| Crystal | System | Functional | Remark | Result |
|---|---|---|---|---|
| Ga-Zn-O in the amorphous phase (Ga:Zn at. ratio 5:1) | O atom (bonded to 3 Ga at 1.80 to 1.95 Å), defect-free, melt-quenched sample 7 | r²SCAN | such values missed their lab check; a learned potential made the glass | ¹⁷O NMR quadrupolar coupling parameter C_Q 5.23 MHz; η (EFG) 0.17 |
| amorphous Ga-Zn oxide (Ga:Zn = 2:1) | O atom (neighbours Ga at 1.81 Å (which has 4 O), Ga at 1.91 Å (5 O), Zn at 1.93 Å (4 O); 3.1 Å from the defect) at interstitial H (charge -1; as H on metal; nearest metals Ga at 1.6 Å, Zn at 1.8 Å, Zn at 3.0 Å, Ga at 3.4 Å and Ga at 3.4 Å) | r²SCAN | such values missed their lab check; a learned potential made the glass; usually not the lowest form at this charge | ¹⁷O NMR quadrupolar coupling parameter C_Q 5.56 MHz; η (EFG) 0.53 |
| In-Zn-O in the amorphous phase (In:Zn at. ratio 1:3) | O atom (bonded to 3 Zn; to 4 Zn without the defect; 1.91 Å from the defect) at interstitial H (charge +1; as a hydroxyl; nearest metals Zn at 2.4 Å, Zn at 2.4 Å, Zn at 2.6 Å, In at 2.6 Å and In at 2.9 Å) | r²SCAN | such values missed their lab check; a learned potential made the glass; the sign means little, as η is near 1 | ¹⁷O NMR quadrupolar coupling parameter C_Q 1.34 MHz; η (EFG) 0.90 |
| amorphous mixed oxide of indium, gallium and zinc in the atomic proportions 1:4:1 | O atom (bonded to 1 In, 1 Ga and 2 Zn at 1.96 to 2.17 Å), defect-free, melt-quenched sample 7 | HSE06 on r2SCAN geometries | such values missed their lab check; a learned potential made the glass | ¹⁷O NMR quadrupolar coupling parameter C_Q 2.36 MHz |
| amorphous mixed oxide of indium, gallium and zinc in the atomic proportions 5:1:3 | O atom (bonded to 4 In; 3.07 Å from the defect) at an O vacancy (charge +2; the missing O was bonded to 3 In and 1 Zn; nearest metals Zn at 2.2 Å, In at 2.4 Å, In at 2.5 Å, In at 2.6 Å and In at 3.0 Å) | HSE06 on r2SCAN geometries | such values missed their lab check; a learned potential made the glass | ¹⁷O NMR quadrupolar coupling parameter C_Q 3.03 MHz |
| amorphous mixed oxide of indium, gallium and zinc in the atomic proportions 5:1:6 | O atom (bonded to 1 In and 3 Zn; 3.07 Å from the defect) (the higher in coupling of 2 such) at an O vacancy (charge 0; the missing O was bonded to 4 Zn; nearest metals Zn at 1.5 Å, Zn at 1.6 Å, Zn at 1.7 Å, Zn at 2.9 Å and Zn at 3.2 Å) | HSE06 on r2SCAN geometries | such values missed their lab check; a learned potential made the glass | ¹⁷O NMR quadrupolar coupling parameter C_Q 1.71 MHz |
| amorphous mixed oxide of indium, gallium and zinc in the atomic proportions 1:3:6 | O atom (bonded to 1 In and 3 Zn; 2.63 Å from the defect) at an O vacancy holding two H (charge 0; as two H on metals; the missing O was bonded to 3 In and 1 Zn; nearest metals Zn at 2.3 Å, In at 2.3 Å, In at 2.4 Å, In at 2.5 Å and In at 3.0 Å) | LAK on r2SCAN geometries | such values missed their lab check; a learned potential made the glass | ¹⁷O NMR quadrupolar coupling parameter C_Q -2.53 MHz |
| In-Ga-O in the amorphous phase (In:Ga at. ratio 3:1) | O atom (bonded to 2 In; to 3 In without the defect; 1.59 Å from the defect) at interstitial H (charge -1; as a hydroxyl; nearest metals In at 2.6 Å, In at 2.6 Å, In at 2.9 Å, In at 3.2 Å and In at 3.5 Å) | LAK on r2SCAN geometries | such values missed their lab check; a learned potential made the glass; metals trap two of the electrons, and in HSE06 such forms are almost never as stable as charge +1; the sign means little, as η is near 1 | ¹⁷O NMR quadrupolar coupling parameter C_Q 3.01 MHz |
| amorphous mixed oxide of indium, gallium and zinc in the atomic proportions 3:1:2 | O atom (bonded to 3 In and 1 Zn; 2.95 Å from the defect) at an O vacancy (charge +2; the missing O was bonded to 4 In; nearest metals In at 2.3 Å, In at 2.4 Å, In at 2.5 Å, In at 2.6 Å and Ga at 3.5 Å) | r²SCAN | such values missed their lab check; a learned potential made the glass | ¹⁷O NMR quadrupolar coupling parameter C_Q 2.77 MHz; η (EFG) 0.69 |
| amorphous In-Ga oxide (In:Ga = 1:5) | O atom (bonded to 3 Ga; 3.23 Å from the defect) at interstitial H (charge -1; as a hydroxyl; nearest metals Ga at 2.6 Å, Ga at 2.6 Å, Ga at 2.7 Å, Ga at 2.8 Å and Ga at 3.0 Å) | HSE06 on r2SCAN geometries | such values missed their lab check; a learned potential made the glass; metals trap two of the electrons, and in HSE06 such forms are almost never as stable as charge +1; includes a lasting rearrangement of the glass; the sign means little, as η is near 1 | ¹⁷O NMR quadrupolar coupling parameter C_Q -3.96 MHz |
| amorphous Ga2O3 | O atom (bonded to 3 Ga; 2.79 Å from the defect) at an O vacancy (charge 0; the missing O was bonded to 4 Ga; nearest metals Ga at 1.2 Å, Ga at 1.7 Å, Ga at 2.2 Å, Ga at 2.5 Å and Ga at 3.5 Å) | HSE06 on r2SCAN geometries | such values missed their lab check; a learned potential made the glass | ¹⁷O NMR quadrupolar coupling parameter C_Q 5.97 MHz |
| amorphous In-Ga-Zn oxide (In:Ga:Zn = 1:1:2) | O atom (bonded to 1 Ga and 2 Zn; to 2 Ga and 1 Zn without the defect; 3.49 Å from the defect) at interstitial H (charge +1; as a hydroxyl; nearest metals Ga at 2.5 Å, Zn at 2.6 Å, Ga at 2.7 Å, In at 2.7 Å and In at 2.8 Å) | HSE06 on r2SCAN geometries | such values missed their lab check; a learned potential made the glass; includes a lasting rearrangement of the glass | ¹⁷O NMR quadrupolar coupling parameter C_Q 5.48 MHz |
| In-Ga-O in the amorphous phase (In:Ga at. ratio 2:1) | O atom (bonded to 3 In and 1 Ga; to 3 In without the defect; 3.81 Å from the defect) at an O vacancy (charge +2; the missing O was bonded to 3 In and 1 Ga; nearest metals In at 2.4 Å, Ga at 2.5 Å, In at 2.5 Å, In at 2.6 Å and Ga at 3.3 Å) | HSE06 on r2SCAN geometries | such values missed their lab check; a learned potential made the glass; includes a lasting rearrangement of the glass | ¹⁷O NMR quadrupolar coupling parameter C_Q 4.02 MHz |
| a-InGaZnO4 model prepared by cooling at 3 K/ps | O atom (bonded to 2 Ga and 1 Zn at 1.85 to 2.04 Å), defect-free, melt-quenched sample 6 | r²SCAN | such values missed their lab check; a learned potential made the glass | ¹⁷O NMR quadrupolar coupling parameter C_Q 4.60 MHz; η (EFG) 0.10 |
| amorphous mixed oxide of indium, gallium and zinc in the atomic proportions 3:2:1 | O atom (neighbours Ga at 1.82 Å (which has 4 O), Ga at 1.89 Å (4 O), In at 2.08 Å (5 O); 3.35 Å from the defect) at an O vacancy holding one H (charge +1; as H on metal; the missing O was bonded to 1 In and 2 Ga; nearest metals Ga at 1.7 Å, Ga at 2.1 Å, In at 2.5 Å, Ga at 3.0 Å and Zn at 3.6 Å) | LAK on r2SCAN geometries | such values missed their lab check; a learned potential made the glass | ¹⁷O NMR quadrupolar coupling parameter C_Q 4.94 MHz; η (EFG) 0.07 |
| Ga-Zn-O in the amorphous phase (Ga:Zn at. ratio 1:5) | O atom (bonded to 4 Zn at 1.94 to 1.98 Å), defect-free, melt-quenched sample 4 | r²SCAN | such values missed their lab check; a learned potential made the glass | ¹⁷O NMR quadrupolar coupling parameter C_Q -1.85 MHz; η (EFG) 0.39 |
| In-Zn-O in the amorphous phase (In:Zn at. ratio 2:1) | O atom (bonded to 4 In; 2.90 Å from the defect) at an O vacancy holding one H (charge +1; as H on metal; the missing O was bonded to 3 In; nearest metals In at 2.0 Å, In at 2.3 Å, In at 3.4 Å, In at 3.6 Å and In at 3.8 Å) | LAK on r2SCAN geometries | such values missed their lab check; a learned potential made the glass | ¹⁷O NMR quadrupolar coupling parameter C_Q 2.73 MHz |
| amorphous mixed oxide of indium, gallium and zinc in the atomic proportions 2:1:3 | O atom (bonded to 2 In and 1 Zn; 3.01 Å from the defect) at interstitial H (charge -1; as H on metal; nearest metals Zn at 1.6 Å, In at 1.9 Å, In at 3.1 Å, In at 3.3 Å and Zn at 3.5 Å) | LAK on r2SCAN geometries | such values missed their lab check; a learned potential made the glass; usually not the lowest form at this charge | ¹⁷O NMR quadrupolar coupling parameter C_Q 4.40 MHz |
| amorphous mixed oxide of indium, gallium and zinc in the atomic proportions 3:1:1 | O atom (bonded to 2 In and 1 Ga; 3.05 Å from the defect) at an O vacancy holding one H (charge +1; as H on metal; the missing O was bonded to 4 In; nearest metals In at 2.1 Å, In at 2.2 Å, In at 2.6 Å, In at 2.6 Å and In at 3.7 Å) | HSE06 on r2SCAN geometries | such values missed their lab check; a learned potential made the glass | ¹⁷O NMR quadrupolar coupling parameter C_Q 4.86 MHz |
| amorphous mixed oxide of indium, gallium and zinc in the atomic proportions 1:2:1 | O atom (bonded to 1 In, 1 Ga and 2 Zn; to 1 Ga and 2 Zn without the defect; 3.08 Å from the defect) at an O vacancy (charge 0; the missing O was bonded to 1 In, 1 Ga and 1 Zn; nearest metals In at 1.3 Å, Ga at 1.7 Å, Zn at 3.2 Å, In at 3.4 Å and Zn at 3.5 Å) | LAK on r2SCAN geometries | such values missed their lab check; a learned potential made the glass; includes a lasting rearrangement of the glass; the sign means little, as η is near 1 | ¹⁷O NMR quadrupolar coupling parameter C_Q -4.02 MHz |
| amorphous mixed oxide of indium, gallium and zinc in the atomic proportions 2:3:1 | O atom (bonded to 2 In and 2 Ga; 3.18 Å from the defect) at an O vacancy (charge 0; the missing O was bonded to 2 In and 2 Ga; nearest metals In at 1.9 Å, Ga at 1.9 Å, Ga at 2.4 Å, In at 2.4 Å and In at 3.6 Å) | LAK on r2SCAN geometries | such values missed their lab check; a learned potential made the glass; the sign means little, as η is near 1 | ¹⁷O NMR quadrupolar coupling parameter C_Q 2.46 MHz |
| glassy In2O3 | O atom (bonded to 3 In; 3.85 Å from the defect) at an O vacancy holding one H (charge -1; as H on metal; the missing O was bonded to 3 In; nearest metals In at 1.7 Å, In at 1.9 Å, In at 2.2 Å, In at 3.3 Å and In at 3.7 Å) | r²SCAN | such values missed their lab check; a learned potential made the glass; the structure isn't a minimum in HSE06; it may ionize in a larger cell; metals trap two of the electrons, and in HSE06 such forms are almost never as stable as charge +1 | ¹⁷O NMR quadrupolar coupling parameter C_Q 4.67 MHz; η (EFG) 0.20 |
| amorphous In-Ga oxide (In:Ga = 1:2) | O atom (bonded to 1 In and 2 Ga; 3.41 Å from the defect) at an O vacancy holding one H (charge +1; as H on metal; the missing O was bonded to 2 In and 1 Ga; nearest metals Ga at 1.9 Å, In at 2.7 Å, Ga at 3.0 Å, Ga at 3.2 Å and In at 3.2 Å) | LAK on r2SCAN geometries | such values missed their lab check; a learned potential made the glass | ¹⁷O NMR quadrupolar coupling parameter C_Q 5.18 MHz |
| amorphous Ga-Zn oxide (Ga:Zn = 1:2) | O atom (bonded to 2 Ga and 2 Zn; 3.25 Å from the defect) at an O vacancy (charge +2; the missing O was bonded to 1 Ga and 3 Zn; nearest metals Ga at 1.8 Å, Zn at 2.2 Å, Zn at 2.3 Å, Zn at 2.3 Å and Zn at 3.1 Å) | HSE06 on r2SCAN geometries | such values missed their lab check; a learned potential made the glass | ¹⁷O NMR quadrupolar coupling parameter C_Q -2.90 MHz |
| amorphous In-Ga-Zn oxide (In:Ga:Zn = 2:1:1) | O atom (neighbours Ga at 2.03 Å (which has 5 O), In at 2.11 Å (5 O), In at 2.14 Å (5 O), In at 2.24 Å (4 O); 2.49 Å from the defect) at an O vacancy holding one H (charge +1; as H on metal; the missing O was bonded to 3 In; nearest metals In at 1.9 Å, In at 2.1 Å, In at 2.3 Å, In at 3.1 Å and Ga at 3.3 Å) | LAK on r2SCAN geometries | such values missed their lab check; a learned potential made the glass; the sign means little, as η is near 1 | ¹⁷O NMR quadrupolar coupling parameter C_Q 1.59 MHz; η (EFG) 0.92 |